wurtzite AlN, C-C pair (CN–CN), charge -1, spin 1/2, about Cs symmetry, nucleus: N with 4 Al at 1.88 to 1.92 Å, 3.08 Å from the atom with the most spin, mean of 2 alike by DD-PBE0 on HSE06 geometries => a_iso(¹⁴N) 3.70 MHz, ¹⁴N dipolar HFCC A_dip (A∥ = A_iso + 2A_dip) 1.27 MHz, e²Qq/h (¹⁴N) -0.05 MHz, Voronoi spin population of the atom 0.023 electrons